DFT results

HSE06 ΔSCF on r2SCAN+rVV10 geometries predicts that a Hf atom (in Cl4H5HfN3Ta; bonded to 3 N, and to 4 N of the surface) of the adsorbed product of the step Hf-N-H* + TaCl5 → Hf-N-TaCl4* + HCl (earlier: HfCl4 binds at N-H and loses Cl as HCl, then NH3 replaces the grafted group's Cl with NH2, releasing HCl (three times)) on β-Si3N4(0001) (6.0 NH2/nm², 6.0 NH/nm²) (coverage 0.67 per nm²) (remark: its lab check passed, but had no case like this; its calibration, in a metal, may not carry over; the product may have lower forms; less sure for a transition metal in a compound) has a Hf 4f7/2 core ionization energy (relative to the vacuum level of the surface with no adsorbate, calibrated using one experimental peak) of 19.35 eV. HSE06 on r2SCAN geometries predicts that zinc(II) oxide (ZnO) (space group P6_3mc) (wurtzite structure, in shear on (0001) along [1-100], other stresses relaxed) (remark: on a coarse k-mesh that may miss the band edges) has an Eg at the highest stress reached with r2SCAN of 2.22 eV. r2SCAN+rVV10 predicts that initially clean Pt(110) after adsorption of 4.6 Cl atoms per nm² (0.87 nm² cell) (remark: its electronic state is in doubt; r2SCAN+rVV10's magnetism here may be an artefact) has a ⟨q_Bader⟩ before modification, surface Pt sites taking up 1 added Cl of -0.03 e, a mean Bader charge of surface Pt bonded to 1 added Cl, after modification of 0.13 e, a mean Pt–Pt back-bond length before modification, for back bonds that stay intact, surface Pt bonded to 1 of the added Cl of 2.706 Å and a dbb(Pt–Pt), mean over intact back bonds, after modification, surface Pt bonded to 1 added Cl of 2.732 Å. RPBE//r2SCAN+rVV10 gives the reaction Zn(PMe3)2* + 2 Cl* → Zn vacancy + ZnCl2(PMe3)2(g) at a top Zn atom (originally bonded to 4 Cl) on delta-ZnCl2 (100) (1.82 nm² cell) (remark: not checked against measurements; a state may be metastable) an energy to desorb the etch product of -0.19 eV.